[DFT (PBEsol)] InBP2 [R3m], (11-20) surface, 9.1 Å film: E_vac − E_CBM = 4.54 eV
[DFT (r2SCAN)] zirconia [Pca21, no. 29], (010) surface plane, 10.1 Å thick layer: surface formation energy = 1.91 J m-2; vs experiment: ZrO2 (amorphous): mean surface energy = 0.7 J/m² (surface enthalpy, derived from experimental data)
[rSCAN] Pb3ZrHfTiO9 [Pm, no. 6] (remark: doubtful: it includes the strain energy of another functional's geometry): mixing enthalpy with respect to Pm Pb3ZrTi2O9 and Pm Pb3ZrHf2O9 = 1.812 meV per atom
[HSE06@PBE] indium phosphide, thin (110)-oriented layer, ≈10-Å-thick layer: calculated minimum vertical band gap = 1.819 eV